First-principles data

[PBE+U] Ti₂PbBaO₆ [P4/mmm] (remark: doubtful): hole effective mass (harmonic mean over directions) = 1.480 m_0
[DFT-PBEsol] AlGa₅P₆ [C222], biaxial ε∥ = -1.2%, (001) plane: hole effective mass (harmonic mean over directions) = 0.236 m_0, strain energy = 2.576 meV atom⁻¹, ⟨σ∥⟩ (tension positive) = -1.727 GPa